Computed values

bond-breaking step RhH(CO)4* → Rh(CO)4* + hydrogen adatom on rhodium (111) with a preadsorbed CO density of 7.9 nm⁻², supercell area of 1.01 nm² | harmonic transition-state theory on r2SCAN+rVV10//rev-vdW-DF2 (remark: the same calculation in rev-vdW-DF2 missed its lab check on clean surfaces' barriers; only an estimate, as no saddle converged; the slab's lower magnetic state isn't used; may be too fast, as any rise to the separated fragments isn't counted) | log10 of the reaction probability per collision from the gas (300 °C, if the layer doesn't block it): 0.0
reaction MoCp2Cl2* → MoCpCl2* + (Cp)* on Mo(110) precovered with 3.4 C2H5 per nm², supercell area of 1.75 nm² | harmonic transition-state theory on RPBE//rev-vdW-DF2 (remark: any barrier to entering the layer is left out; only an estimate, as no saddle converged; may be too fast, as any rise to the separated fragments isn't counted) | log10 of the reaction probability per collision from the gas (300 °C, if the layer doesn't block it): -7.9
the reaction Ni(CO)4* → Ni(CO)3* + CO* on Al/Ni-terminated NiAl(110) precovered with 4.3 C2H5 per nm², 0.94 nm² cell | harmonic transition-state theory on optB88-vdW//rev-vdW-DF2 (remark: the same calculation in rev-vdW-DF2 missed its lab check on clean surfaces' barriers; the layer rearranges into a higher form than its reference, and a lower one may exist; any barrier to entering the layer is left out; may be too fast, as any rise to the separated fragments isn't counted) | log10 of the reaction probability per collision from the gas (300 °C, if the layer doesn't block it): -0.5
bond-breaking step Ru(CH2CHCHCH2)(CO)3* → Ru(CH2CHCHCH)(CO)3* + H* on oxygen-precovered ruthenium (0001), 10.1 O nm⁻², supercell area of 1.59 nm² | harmonic transition-state theory on r2SCAN+rVV10//rev-vdW-DF2 (remark: the same calculation in rev-vdW-DF2 missed its lab check on clean surfaces' barriers; may be too fast, as any rise to the separated fragments isn't counted) | log10 of the reaction probability per collision from the gas (300 °C, if the layer doesn't block it): 0.0